Calculated properties

formula	space group	case	theory	result
FeCo₂PdB₄	Pm	-	PET-OMat-S (machine-learned potential)	lowest optical phonon at the zone centre (negative if imaginary) 145.5 cm⁻¹
SrAl₂TiO₆	P4/mmm	-	r²SCAN	volume 9.8 Å³/atom
WTaS2Se2	-	sheet	PET-MAD-S 1.6 (machine-learned potential)	formation energy -0.92 eV/atom
Ge2PBr	-	sheet, +2.4% uniaxial strain along a shortest lattice vector	GGA-PBE	electron affinity 4.61 eV